At the r2SCAN+rVV10 level, a surface Ru atom (bonded to H and 9 Ru; level with the adsorbate-free surface's top heavy atom; one of 6 alike) beside reacted GeH4 (split into GeH (on Ru) and 3 × H (on Ru)) on bare Ru(0001) (coverage 0.99 per nm²) (remark: other products may be lower) shows a r(Ru-H) of 1.95 Å, a lower end of the Ru–Ru bond-length range of 2.58 Å and a largest bonded Ru–Ru distance of 2.72 Å.